First-principles data

Cr6GaP (space group Pm-3) was studied in PBEsol, where its lowest zone-center optical phonon frequency (negative if imaginary) equals 184.6 1/cm.